Computed values

Compound	Symmetry	System	Functional	Remark	Result
In2GaAlO6	Cm	+3% biaxial strain in the (001) plane	PBE	-	d_max from Ga to its first coordination shell 2.287 angstrom; lattice strain perpendicular to the (001) planes -1.216 %
Zr3Ta3Ga4	Amm2	-1.6% biaxial strain in the (001) plane	PBE	-	d_max from Ga to its first coordination shell 2.907 angstrom; lattice strain perpendicular to the (001) planes 1.132 %
β-HGaO2	#31	-1% biaxial strain in the (001) plane	r²SCAN	doubtful	d_max from Ga to its first coordination shell 2.128 angstrom
ordered Ga0.5Al0.5N	#8	-2% biaxial strain in the (010) plane	PBE	-	d_max from Ga to its first coordination shell 1.954 angstrom; lattice strain perpendicular to the (010) planes 1.323 %
Ga1 In2 N3	#6	+1.2% uniaxial strain along [010]	PBEsol	-	d_max from Ga to its first coordination shell 2.019 angstrom; ⟨ε⊥⟩ -0.361 %
Au3 Ga3 Hf2	#38	-2.4% uniaxial strain along [001]	PBEsol	-	d_max from Ga to its first coordination shell 3.223 angstrom; ⟨ε⊥⟩ 1.001 %
Rh2O3(II)-type Ga2O3	-	-2.4% biaxial strain in the (001) plane	PBEsol	-	d_max from Ga to its first coordination shell 2.077 angstrom; lattice strain perpendicular to the (001) planes 1.932 %
Al1 Ga2 In1 N6 Y2	#1	+0.8% biaxial strain in the (001) plane	PBE	-	d_max from Ga to its first coordination shell 2.056 angstrom; lattice strain perpendicular to the (001) planes -0.672 %
Al2 Ga1 N3	#71	-2% biaxial strain in the (001) plane	PBE	-	d_max from Ga to its first coordination shell 2.100 angstrom; lattice strain perpendicular to the (001) planes 0.741 %
Ga1 In1 P1 Sb1	#6	-1.5% biaxial strain in the (001) plane	PBE	-	d_max from Ga to its first coordination shell 2.668 angstrom; lattice strain perpendicular to the (001) planes 1.065 %
As3 Bi1 Ga3 In1	#38	at 4 GPa	PBEsol	-	d_max from Ga to its first coordination shell 2.642 angstrom; change in cell volume -5.906 %
ordered In0.8Ga0.2Sb	#44	-1.2% uniaxial strain along [001]	r²SCAN	-	d_max from Ga to its first coordination shell 2.716 angstrom; ⟨ε⊥⟩ 0.417 %
Ga1 In1 Se1 Te1	#69	-0.75% uniaxial strain along [010]	PBEsol	-	d_max from Ga to its first coordination shell 2.643 angstrom
Ga2 La1 Pd1	#65	-	PBE	-	d_max from Ga to its first coordination shell 2.601 angstrom
ordered GaP0.5As0.5	#26	+2.4% uniaxial strain along [010]	PBE	-	d_max from Ga to its first coordination shell 2.512 angstrom; ⟨ε⊥⟩ -0.471 %
Al1 As6 Ga3 In2	#1	+2.4% biaxial strain in the (001) plane	r²SCAN	-	d_max from Ga to its first coordination shell 2.524 angstrom; lattice strain perpendicular to the (001) planes -0.935 %
ScGa3Al2N6	Cm	+1.5% uniaxial strain along [100]	PBE	-	d_max from Ga to its first coordination shell 2.024 angstrom; ⟨ε⊥⟩ -0.393 %
Ag1 Ga1 O4 Zn2	#10	-1.2% uniaxial strain along [001]	PBEsol	-	d_max from Ga to its first coordination shell 2.038 angstrom; ⟨ε⊥⟩ 0.549 %
AlGa3O6	Cm	-1% uniaxial strain along [001]	PBE	-	d_max from Ga to its first coordination shell 2.093 angstrom; ⟨ε⊥⟩ 0.305 %
Al2Ga2P3As	Pm	at 1 GPa	PBEsol	-	d_max from Ga to its first coordination shell 2.435 angstrom; change in cell volume -1.181 %
Ga1 In1 O3	#8	+3% biaxial strain in the (100) plane	PBE	-	d_max from Ga to its first coordination shell 2.188 angstrom; lattice strain perpendicular to the (100) planes -4.375 %
Al1 As2 Ga3 N2	#35	+0.5% biaxial strain in the (001) plane	PBEsol	-	d_max from Ga to its first coordination shell 2.073 angstrom; lattice strain perpendicular to the (001) planes -0.631 %
Al5 As5 Ga3 N3	#8	+1.5% biaxial strain in the (100) plane	PBEsol	-	d_max from Ga to its first coordination shell 2.667 angstrom; lattice strain perpendicular to the (100) planes -1.158 %
ordered In0.25Ga0.75N	#8	+3% biaxial strain in the (100) plane	PBEsol	-	d_max from Ga to its first coordination shell 2.063 angstrom; lattice strain perpendicular to the (100) planes -1.702 %
InGa3Al2N6	Cm	+3% biaxial strain in the (010) plane	PBEsol	-	d_max from Ga to its first coordination shell 2.035 angstrom; lattice strain perpendicular to the (010) planes -1.716 %
As3 Ga1 In3 P1	#25	+0.75% uniaxial strain along [100]	PBEsol	-	d_max from Ga to its first coordination shell 2.495 angstrom; ⟨ε⊥⟩ -0.242 %
Al1 Ga1 O3	#8	+1% biaxial strain in the (001) plane	PBEsol	-	d_max from Ga to its first coordination shell 2.096 angstrom; lattice strain perpendicular to the (001) planes -0.569 %
ordered Ga0.125Al0.875N	#25	+1% uniaxial strain along [001]	PBEsol	-	d_max from Ga to its first coordination shell 1.948 angstrom; ⟨ε⊥⟩ -0.350 %
TlGaPAs	Pmm2	-1% uniaxial strain along [001]	PBEsol	-	d_max from Ga to its first coordination shell 2.465 angstrom; ⟨ε⊥⟩ 0.346 %
GaAl4P5	Imm2	at 1 GPa	PBEsol	-	d_max from Ga to its first coordination shell 2.354 angstrom; change in cell volume -1.119 %
As1 Ga2 In2 P3	#25	-1% uniaxial strain along [100]	PBEsol	-	d_max from Ga to its first coordination shell 2.466 angstrom; ⟨ε⊥⟩ 0.251 %
Ga1 S2 Se1 Ti2	#5	+2.4% uniaxial strain along [010]	PBEsol	-	d_max from Ga to its first coordination shell 2.692 angstrom; ⟨ε⊥⟩ -0.623 %